r²SCAN gives recoil-free γ-ray resonance absorption by ruthenium-99 in SrRu<sub>2</sub>Sb<sub>2</sub> (space group I4/mmm, no. 139) an isomer shift against Ru metal (Ru) of -0.69 mm/s, a quadrupole coupling (Ru) of -0.02 mm/s, a field gradient Vzz (Ru) of -0.23 ×10²¹ V/m² and a field gradient's asymmetry (Ru) of 0.00.
r²SCAN+rVV10 shifted to the HSE06 gap predicts that C26H32N2O2 (space group P1) has a refractive index at long wavelengths of 1.74, an electronic permittivity of 3.04, a refractive index at 589 nm of 1.81, a birefringence at long wavelengths of 0.336, a birefringence at 589 nm of 0.433 and a Abbe number of 12.